| Compound | Functional | Sn-P distance to the leaving ligand in the reactant [Å] | Total Wiberg-Mayer bond order to the leaving ligand | Relaxed force constant of the bond that breaks [N/m] | Bader charge on the leaving ligand in the reactant [e] | Electronic dissociation energy to unrelaxed fragments [kJ/mol] |
|---|---|---|---|---|---|---|
| gas-phase reaction SnH2(PH3) → SnH2 + PH3 | PBE0-D3(BJ) | 2.672 | 0.66 | 65 | 0.11 | 87 |